crystal  space group  case  method  remark  result
4H-silicon carbide  P6$_3$mc, #186  complex formed by Sc on the Si site and an interstitial H atom, 4H polytype, charge -2, Cs symmetry, local vibrational mode: the highest of 3, mainly a stretch of Sc-H  HSE06 at r2SCAN's lattice  -  harmonic wavenumber for a supercell of 96 lattice sites with single-k-point sampling 1711 1/cm
a-SiO$_2$ (4.1 OH/nm²)  -  loss peak (mostly the Si-O stretch of OH bonded to Si) in the infrared difference spectrum (after less before, reacting groups only, field normal to the surface, 20 cm-1 line width) of the step O-SiHCl2* + H2O → O-SiHCl(OH)* + HCl (earlier: SiHCl3 binds at O-H and loses Cl as HCl), 1.5 nm² cell  r2SCAN+rVV10  such values missed their lab check in r2SCAN+rVV10; one small patch, and a learned potential made the glass; the product may have lower forms  band position (harmonic approximation) 994 1/cm
Si(100)-(2×1), with one NH2 and one H on each dimer, and every NH2 on the same side of the row  -  band of the rock of CH3 bonded to Si (the highest in wavenumber of 3 such; 3 modes per cell) at the reacting site after the step N-H* + SiMe3(NMe2) → N-SiMe3* + HNMe2, 1.2 nm² cell  r2SCAN+rVV10  the product may have lower forms  intensity-weighted ⟨ν̃_harm⟩ 848 1/cm; vibrational wavenumber in the harmonic approximation with hydrogen exchanged for deuterium 737 1/cm
HfZrO4  Pc  Y on Zr's site next to interstitial H, polar orthorhombic phase, Hf and Zr in alternate (001) planes, charge -2, C1 symmetry, local vibrational mode: the 3rd highest of 3  r2SCAN  -  harmonic wavenumber ν̃ 1111 1/cm; harmonic wavenumber for a supercell of 96 lattice sites with single-k-point sampling 1113 1/cm; ω$_{harm}$ (defect H → D) 830 1/cm
hydroxylated rutile SnO2(110), with 4.7 terminal OH and 4.7 bridging OH per nm²  -  band of the bend of OH bonded to two Sn (the lower in wavenumber of 2 such; 6 modes per cell), 1.3 nm² cell  rev-vdW-DF2  such values missed their lab check in r2SCAN+rVV10  intensity-weighted ⟨ν̃_harm⟩ 1049 1/cm
pristine Mo(110) slab  -  band of the twist of CH2 bonded to C and S (mixed with the rock of CH3 bonded to C; one mode per cell) at the reacting site after the step EtSH → SEt* + H* (EtSH dissociates at a bond to H), 1.1 nm² cell  r2SCAN+rVV10  such values missed their lab check in r2SCAN+rVV10; the product may have lower forms  band position (harmonic approximation) 1005 1/cm; vibrational wavenumber in the harmonic approximation with hydrogen exchanged for deuterium 748 1/cm
α-alumina  -  complex formed by Ge on the Al site and an interstitial H atom, charge 0, C3 symmetry, local vibrational mode: the 2nd highest of 2, a bend or wag of H across its bond to Ge, 2-fold degenerate  r2SCAN  -  harmonic wavenumber ν̃ 1266 1/cm; ω$_{harm}$ (defect H → D) 938 1/cm
H-terminated Ge(100)-(2×1) (one H per dimer atom)  -  band of the antisymmetric Hf-N stretch of N bonded to two C and Hf (mixed with the rock of CH3 bonded to N; one mode per cell) at the reacting site after the step Ge-H* + Hf(NEtMe)4 → Ge-Hf(NEtMe)3* + HNEtMe, 1.3 nm² cell  rev-vdW-DF2  the product may have lower forms  band position (harmonic approximation) 503 1/cm
pristine Ru(0001) slab  -  gain peak (mostly the antisymmetric deformation of CH3 bonded to C) in the infrared difference spectrum (after less before, reacting groups only, field normal to the surface, 20 cm-1 line width) of the step EtSH → SEt* + H* (EtSH dissociates at a bond to H), 1.0 nm² cell  r2SCAN+rVV10  such values missed their lab check in r2SCAN+rVV10; the product may have lower forms  band position (harmonic approximation) 1479 1/cm
Si2N2O  Cmc21  F on O's site next to N on O's site, charge 0, Cs symmetry, local vibrational mode: the 2nd highest of 2, in a phonon gap  RPBE at r2SCAN's lattice  its lab check passed, but had no case like this; may lie within the host's longitudinal optical band  harmonic wavenumber ν̃ 795 1/cm
HfSiO4  I41/amd  vacancy of O next to interstitial H, charge -1, C1 symmetry, local vibrational mode: the highest of 2  PBEsol at r2SCAN's lattice  -  harmonic wavenumber ν̃ 1442 1/cm
gaseous InBr3  -  name: indium tribromide  ωB97X-D3(BJ)  -  harm. freq. (mode 1/6, ascending) 63 1/cm; harm. freq. (mode 2/6, ascending) 64 1/cm; harm. freq. (mode 3/6, ascending) 82 1/cm; harm. freq. (mode 4/6, ascending) 227 1/cm; harm. freq. (mode 5/6, ascending) 304 1/cm; harm. freq. (mode 6/6, ascending) 304 1/cm
hydroxylated monoclinic ZrO2(-111), with 4.5 bridging OH per nm²  -  band of the O-H stretch of OH bonded to two Zr (6 modes per cell), 1.3 nm² cell  rev-vdW-DF2  such values missed their lab check in r2SCAN+rVV10  intensity-weighted ⟨ν̃_harm⟩ 3636 1/cm
zinc-blende SiGe  F-43m  P on Ge's site next to interstitial H, an ordered alloy, charge 0, C3v symmetry, local vibrational mode: the 3rd highest of 4, 2-fold degenerate  HSE06 at r2SCAN's lattice  -  harmonic wavenumber for a supercell of 64 lattice sites with single-k-point sampling 451 1/cm
gaseous AsOI⁻  -  doublet, anion of: iodooxoarsenic  ωB97X-D3(BJ)  -  harm. freq. (mode 1/3, ascending) 136 1/cm; harm. freq. (mode 2/3, ascending) 209 1/cm; harm. freq. (mode 3/3, ascending) 942 1/cm
hydroxylated ($\bar{1}$11) face of monoclinic-phase HfO$_2$ with singly coordinated OH at 2.3 nm⁻² and bridging OH at 2.3 nm⁻²  -  band of the bend of CH bonded to two C (mixed with the C-C stretch of CH bonded to two C; the 5th highest in wavenumber of 9 such; one mode per cell) at the reacting site after the step OH* + aniline → NHPh* + H2O, 1.3 nm² cell  r2SCAN+rVV10  such values missed their lab check in r2SCAN+rVV10; the product may have lower forms  band position (harmonic approximation) 1094 1/cm
β-silicon nitride  P6$_3$/m, #176  complex formed by B on the Si site and a N vacancy, charge +2, Cs symmetry, local vibrational mode: the only one, mainly a stretch of N-B  HSE06 at r2SCAN's lattice  may lie within the host's longitudinal optical band  harmonic wavenumber ν̃ 1190 1/cm
gallium nitride (GaN)  -  interstitial F atom, charge -1, C3v symmetry, local vibrational mode: the 3rd highest of 4 found about its light atoms, 2-fold degenerate, in a phonon gap  r2SCAN  its lab check passed, but had no case like this; further local modes may be missing  harmonic wavenumber ν̃ 409 1/cm
bixbyite In2O3  Ia-3  Al on In's site next to C on O's site, charge +2, C1 symmetry, local vibrational mode: the 3rd highest of 7  RPBE at r2SCAN's lattice  its lab check passed, but had no case like this; the structure may be metastable in r2SCAN  harmonic wavenumber ν̃ 796 1/cm
2H-molybdenum disulfide  P6$_3$/mmc, #194  complex formed by O on the S site and W on the Mo site, 2H polytype, at the measured lattice, charge 0, Cs symmetry, local vibrational mode: the 3rd highest of 3  PBEsol  may lie within the host's longitudinal optical band  harmonic wavenumber ν̃ 476 1/cm
gaseous Mo(O)H⁺  -  triplet, cation of: hydridooxomolybdenum  ωB97X-D3(BJ)  -  harm. freq. (mode 1/3, ascending) 515 1/cm; harm. freq. (mode 2/3, ascending) 1177 1/cm; harm. freq. (mode 3/3, ascending) 1988 1/cm
gaseous Nb(OH)⁺  -  quartet, cation of: hydroxoniobium  ωB97X-D3(BJ)  -  harm. freq. (mode 1/4, ascending) 354 1/cm; harm. freq. (mode 2/4, ascending) 368 1/cm; harm. freq. (mode 3/4, ascending) 837 1/cm; harm. freq. (mode 4/4, ascending) 3824 1/cm
wurtzite AlN  P63mc  interstitial H next to interstitial N, charge -2, Cs symmetry, local vibrational mode: the 3rd highest of 4  RPBE at r2SCAN's lattice  -  harmonic wavenumber for a supercell of 72 lattice sites with single-k-point sampling 1154 1/cm
gaseous RhF2Cl⁺  -  quartet, cation of: chlorodifluororhodium  ωB97X-D3(BJ)  -  harm. freq. (mode 1/6, ascending) 152 1/cm; harm. freq. (mode 2/6, ascending) 174 1/cm; harm. freq. (mode 3/6, ascending) 209 1/cm; harm. freq. (mode 4/6, ascending) 398 1/cm; harm. freq. (mode 5/6, ascending) 730 1/cm; harm. freq. (mode 6/6, ascending) 795 1/cm
hydroxylated wz-ZnO(10$\bar{1}$0) (surface densities in nm⁻²: terminal OH 3.0, bridging OH 3.0, H$_2$O 3.0)  -  band of the O-H stretch of OH bonded to Zn (4 modes per cell), 1.3 nm² cell  rev-vdW-DF2  such values missed their lab check in r2SCAN+rVV10  intensity-weighted ⟨ν̃_harm⟩ 3679 1/cm
gaseous HfHF2⁺  -  singlet, cation of: difluorohydridohafnium  ωB97X-D3(BJ)  -  harm. freq. (mode 1/6, ascending) 165 1/cm; harm. freq. (mode 2/6, ascending) 390 1/cm; harm. freq. (mode 3/6, ascending) 564 1/cm; harm. freq. (mode 4/6, ascending) 742 1/cm; harm. freq. (mode 5/6, ascending) 756 1/cm; harm. freq. (mode 6/6, ascending) 1889 1/cm
InGaZnO4  P2/m  interstitial F next to interstitial H, Ga and Zn ordered in rows, charge 0, C1 symmetry, local vibrational mode: the 3rd highest of 6, a bend or wag of H across its bond to O  PBEsol at r2SCAN's lattice  -  harmonic wavenumber for a supercell of 84 lattice sites with single-k-point sampling 818 1/cm
gaseous InCl3  -  name: indium trichloride  ωB97X-D3(BJ)  -  harm. freq. (mode 1/6, ascending) 92 1/cm; harm. freq. (mode 2/6, ascending) 92 1/cm; harm. freq. (mode 3/6, ascending) 104 1/cm; harm. freq. (mode 4/6, ascending) 366 1/cm; harm. freq. (mode 5/6, ascending) 414 1/cm; harm. freq. (mode 6/6, ascending) 414 1/cm
gaseous ClO2F⁻  -  doublet, much stretched, anion of: fluorodioxochlorine  ωB97X-D3(BJ)  -  harm. freq. (mode 1/6, ascending) 16 1/cm; harm. freq. (mode 2/6, ascending) 107 1/cm; harm. freq. (mode 3/6, ascending) 265 1/cm; harm. freq. (mode 4/6, ascending) 486 1/cm; harm. freq. (mode 5/6, ascending) 1004 1/cm; harm. freq. (mode 6/6, ascending) 1124 1/cm
gaseous AsBr2  -  name: arsenic dibromide  ωB97X-D3(BJ)  -  harm. freq. (mode 1/3, ascending) 111 1/cm; harm. freq. (mode 2/3, ascending) 315 1/cm; harm. freq. (mode 3/3, ascending) 322 1/cm
gaseous FeF2⁻  -  quartet, anion of: iron difluoride  ωB97X-D3(BJ)  -  harm. freq. (mode 1/4, ascending) 143 1/cm; harm. freq. (mode 2/4, ascending) 146 1/cm; harm. freq. (mode 3/4, ascending) 493 1/cm; harm. freq. (mode 4/4, ascending) 622 1/cm
clean Si0.25Ge0.75(001)-2×1  -  band of the bend of SiH bonded to two Cl and Si (the higher in wavenumber of 2 such; one mode per cell) at the reacting site after the step SiH2Cl2(g) → SiHCl2* + H* (at the two atoms of one dimer (bare Si and bare Si)), 2.5 nm² cell  PBEsol  the product may have lower forms  band position (harmonic approximation) 736 1/cm